ordered Mg0.5Zn0.5O in P3m1, -1.6% strain applied along the [0001] axis by rigid-ion Morse (force field) => mean atomic volume 12 Å^3/atom